r²SCAN run on a-InGaZnO4, O atom (bonded to 2 In and 2 Zn; 3.72 Å from the defect) at an O vacancy holding one H (charge -1; as H on metal; the missing O was bonded to 2 Ga and 2 Zn; nearest metals Zn at 2.0 Å, Ga at 2.0 Å, Zn at 2.0 Å, Ga at 2.4 Å and Zn at 3.3 Å) (remark: not checked against measurements; a learned potential made the glass; metals trap two of the electrons, and in HSE06 such forms are almost never as stable as charge +1; without the cell's charged background, about 0.2 eV higher per unit of positive charge; with the core hole its sign may differ) finished: initial-state O 1s core-level binding energy shift relative to the O average in the defect-free film = -0.41 eV, O 1s BE shift (initial state only, same atom, defective minus pristine) = -0.47 eV
r²SCAN run on amorphous In-Ga-Zn oxide (In:Ga:Zn = 5:1:3), O atom (neighbours Zn at 2.08 Å (which has 4 O), In at 2.14 Å (5 O), In at 2.15 Å (5 O), In at 2.28 Å (6 O); 2.69 Å from the defect) at an O vacancy (charge 0; the missing O was bonded to 2 In and 2 Zn; nearest metals In at 1.4 Å, Zn at 1.8 Å, Zn at 2.6 Å, In at 2.6 Å and Zn at 3.1 Å) (remark: not checked against measurements; a learned potential made the glass; with the core hole its sign may differ) finished: initial-state O 1s core-level binding energy shift relative to the O average in the defect-free film = -0.12 eV, O 1s BE shift (initial state only, same atom, defective minus pristine) = 0.25 eV
r²SCAN run on a-InGaO (In:Ga = 3:1), O atom (neighbours In at 2.13 Å (which has 6 O), In at 2.16 Å (6 O), In at 2.16 Å (6 O), In at 2.18 Å (6 O)), defect-free quenched configuration #1 (remark: not checked against measurements; a learned potential made the glass) finished: initial-state O 1s core-level binding energy shift relative to the O average in the defect-free film = 0.28 eV
r²SCAN run on a-InGaO (In:Ga = 1:1), O atom (bonded to 1 In and 2 Ga; 3.33 Å from the defect) at an O vacancy (charge +2; the missing O was bonded to 2 In and 1 Ga; nearest metals In at 2.1 Å, In at 2.4 Å, Ga at 2.6 Å, Ga at 3.6 Å and In at 3.7 Å) (remark: not checked against measurements; a learned potential made the glass; includes a lasting rearrangement of the glass; without the cell's charged background, about 0.2 eV higher per unit of positive charge; with the core hole its sign may differ) finished: initial-state O 1s core-level binding energy shift relative to the O average in the defect-free film = -0.03 eV, O 1s BE shift (initial state only, same atom, defective minus pristine) = -0.08 eV
r²SCAN run on a-InZnO (In:Zn = 1:5), O atom (bonded to 4 Zn; 3.27 Å from the defect) at an O vacancy (charge 0; the missing O was bonded to 4 Zn; nearest metals Zn at 1.7 Å, Zn at 1.9 Å, Zn at 2.1 Å, Zn at 2.8 Å and Zn at 2.9 Å) (remark: not checked against measurements; a learned potential made the glass; it may ionize in a larger cell; with the core hole its sign may differ) finished: initial-state O 1s core-level binding energy shift relative to the O average in the defect-free film = -0.36 eV, O 1s BE shift (initial state only, same atom, defective minus pristine) = 0.00 eV
r²SCAN run on amorphous indium gallium zinc oxide with an atomic ratio of In:Ga:Zn = 1:4:1, O atom (bonded to 1 In, 1 Ga and 1 Zn; 3.68 Å from the defect) at interstitial H (charge -1; as a hydroxyl; nearest metals Ga at 2.6 Å, In at 2.7 Å, In at 2.8 Å, In at 2.9 Å and Zn at 2.9 Å) (remark: not checked against measurements; a learned potential made the glass; metals trap two of the electrons, and in HSE06 such forms are almost never as stable as charge +1; includes a lasting rearrangement of the glass; without the cell's charged background, about 0.2 eV higher per unit of positive charge; with the core hole its sign may differ) finished: initial-state O 1s core-level binding energy shift relative to the O average in the defect-free film = -0.04 eV, O 1s BE shift (initial state only, same atom, defective minus pristine) = 0.27 eV
r²SCAN run on amorphous In-Ga-Zn oxide (In:Ga:Zn = 5:1:6), O atom (of a hydroxyl; neighbours In at 2.14 Å (which has 5 O), In at 2.20 Å (6 O), Zn at 2.47 Å (5 O); H at 0.994 Å; 0.99 Å from the defect) at interstitial H (charge +1; as a hydroxyl; nearest metals In at 2.5 Å, In at 2.7 Å, In at 2.7 Å, Zn at 2.8 Å and Zn at 3.0 Å) (remark: not checked against measurements; a learned potential made the glass; without the cell's charged background, about 0.2 eV higher per unit of positive charge; with the core hole its sign may differ) finished: initial-state O 1s core-level binding energy shift relative to the O average in the defect-free film = 0.63 eV, O 1s BE shift (initial state only, same atom, defective minus pristine) = 0.82 eV
r²SCAN run on amorphous In-Ga-Zn oxide (In:Ga:Zn = 1:3:2), O atom (bonded to 1 In, 1 Ga and 2 Zn; 3.39 Å from the defect) at an O vacancy holding one H (charge +1; as H on metal; the missing O was bonded to 2 Ga and 1 Zn; nearest metals Ga at 1.9 Å, Zn at 1.9 Å, Ga at 2.4 Å, Ga at 3.7 Å and Zn at 3.9 Å) (remark: not checked against measurements; a learned potential made the glass; without the cell's charged background, about 0.2 eV higher per unit of positive charge; with the core hole its sign may differ) finished: initial-state O 1s core-level binding energy shift relative to the O average in the defect-free film = -0.11 eV, O 1s BE shift (initial state only, same atom, defective minus pristine) = 0.13 eV